Simulation summary

Calculations on Al substituting for Ge in Ti2GeO6 [C2/c] (1 in 4) with LDA (remark: doubtful: it includes the strain energy of another functional's geometry) yield an energy of substitution of -0.78 eV.

With MACE-MPA-0+D3(BJ) (machine-learned potential), we obtain for substitutional titanium on the niobium site (site 2 of 2) in triclinic NbS<sub>3</sub> (1 in 8) (remark: doubtful) an energy of substitution of -0.94 eV.